wurtzite CdS, W interstitial (W$_{i}$) by r2SCAN+rVV10 (remark: the spin is unsure; a lower state may be missing) -> number of unpaired spins in charge state +3 3, number of unpaired spins in charge state +2 2, number of unpaired spins in charge state +1 3, m$_{loc}$(W), q = +3, PAW-sphere projection 2.47 Bohr magnetons, m$_{loc}$(W), q = +2, PAW-sphere projection 1.79 Bohr magnetons, m$_{loc}$(W), q = +1, PAW-sphere projection 2.28 Bohr magnetons
wurtzite BeO, P dopant on an O site (P$_{O}$) by r2SCAN meta-GGA -> number of unpaired spins in charge state +5 0.0, number of unpaired spins in charge state +2 1, number of unpaired spins in charge state +1 0.0, number of unpaired spins in charge state 0 1, number of unpaired spins in charge state -1 0.0, m$_{loc}$(P), q = +2, PAW-sphere projection 0.36 Bohr magnetons
hexagonal CdSe, Mo dopant on a Cd site (Mo$_{Cd}$) by r2SCAN+rVV10 (remark: the spin is unsure) -> number of unpaired spins in charge state +2 2, number of unpaired spins in charge state +1 3, number of unpaired spins in charge state 0 4, m$_{loc}$(Mo), q = +2, PAW-sphere projection 1.65 Bohr magnetons, m$_{loc}$(Mo), q = +1, PAW-sphere projection 2.37 Bohr magnetons, m$_{loc}$(Mo), q = 0, PAW-sphere projection 3.05 Bohr magnetons
ordered In$_{0.125}$Al$_{0.875}$N (space group Cm), Ar interstitial (Ar$_{i}$), alloy with an ordered atomic arrangement by r2SCAN meta-GGA (remark: the spin is unsure; a lower state may be missing) -> number of unpaired spins in charge state +2 0.0, number of unpaired spins in charge state +1 1, number of unpaired spins in charge state 0 0.0, m$_{loc}$(Ar), q = +1, PAW-sphere projection 0.12 Bohr magnetons
β-Si$_{3}$N$_{4}$, As interstitial (As$_{i}$) by r2SCAN meta-GGA (remark: the spin is unsure; a lower state may be missing) -> number of unpaired spins in charge state +3 0.0, number of unpaired spins in charge state +2 1, number of unpaired spins in charge state +1 0.0, number of unpaired spins in charge state 0 1, number of unpaired spins in charge state -1 0.0, number of unpaired spins in charge state -3 0.0
c-BN, F interstitial (F$_{i}$) by r2SCAN meta-GGA (remark: the spin is unsure; a lower state may be missing) -> number of unpaired spins in charge state +1 0.0, number of unpaired spins in charge state 0 1, number of unpaired spins in charge state -1 0.0, m$_{loc}$(F), q = 0, PAW-sphere projection 0.13 Bohr magnetons
MgO (space group Fm-3m), Pb on Mg's site by r2SCAN meta-GGA -> number of unpaired spins in charge state +2 0.0, number of unpaired spins in charge state +1 1, number of unpaired spins in charge state 0 0.0, m$_{loc}$(Pb), q = +1, PAW-sphere projection 0.28 Bohr magnetons
Si-I, substitutional Tl (Tl$_{Si}$) by r2SCAN meta-GGA -> number of unpaired spins in charge state 0 1, number of unpaired spins in charge state -1 0.0, m$_{loc}$(Tl), q = 0, PAW-sphere projection 0.08 Bohr magnetons
YAl3N4 (space group Cm), interstitial Ru, an ordered alloy by r2SCAN meta-GGA (remark: a lower state may be missing; the spin is unsure; the guest may have taken a host atom's site) -> number of unpaired spins in charge state +4 0.0
zinc-blende GaP (space group F-43m), Hf dopant on a Ga site (Hf$_{Ga}$) by r2SCAN meta-GGA (remark: the spin is unsure) -> number of unpaired spins in charge state +1 0.0, number of unpaired spins in charge state 0 1, number of unpaired spins in charge state -1 2, m$_{loc}$(Hf), q = -1, PAW-sphere projection 0.74 Bohr magnetons
ordered Sc$_{0.125}$Al$_{0.875}$N (space group Cm), Zn dopant on a Sc site (Zn$_{Sc}$), alloy with an ordered atomic arrangement by r2SCAN meta-GGA -> number of unpaired spins in charge state 0 1, number of unpaired spins in charge state -1 0.0
sinoite (Si$_{2}$ON$_{2}$), C dopant on a N site (C$_{N}$) by r2SCAN meta-GGA -> number of unpaired spins in charge state +1 0.0, number of unpaired spins in charge state 0 1, number of unpaired spins in charge state -1 0.0, m$_{loc}$(C), q = 0, PAW-sphere projection 0.40 Bohr magnetons
HfSiO$_{4}$ (space group I4$_{1}$/amd), As dopant on a Hf site (As$_{Hf}$) by r2SCAN meta-GGA -> number of unpaired spins in charge state +1 0.0, number of unpaired spins in charge state 0 1, number of unpaired spins in charge state -1 0.0, number of unpaired spins in charge state -2 1, number of unpaired spins in charge state -3 0.0, m$_{loc}$(As), q = -2, PAW-sphere projection 0.46 Bohr magnetons
α-Al2O3 (space group R-3c), Cr on Al's site by r2SCAN meta-GGA -> number of unpaired spins in charge state +3 0.0, number of unpaired spins in charge state +2 1, number of unpaired spins in charge state +1 2, number of unpaired spins in charge state 0 3, number of unpaired spins in charge state -1 4, number of unpaired spins in charge state -2 5
2H-WS$_{2}$ (space group P6$_{3}$/mmc), Ge dopant on a S site (Ge$_{S}$) by r2SCAN+rVV10 (remark: the spin is unsure) -> number of unpaired spins in charge state 0 2, number of unpaired spins in charge state -1 1, number of unpaired spins in charge state -2 0.0, m$_{loc}$(Ge), q = 0, PAW-sphere projection 0.40 Bohr magnetons, m$_{loc}$(Ge), q = -1, PAW-sphere projection 0.27 Bohr magnetons
rhombohedral AlF$_{3}$, Cl interstitial (Cl$_{i}$) by r2SCAN meta-GGA (remark: the spin is unsure; a lower state may be missing) -> number of unpaired spins in charge state +2 1, number of unpaired spins in charge state +1 0.0, number of unpaired spins in charge state 0 1, m$_{loc}$(Cl), q = +2, PAW-sphere projection 0.55 Bohr magnetons, m$_{loc}$(Cl), q = 0, PAW-sphere projection 0.65 Bohr magnetons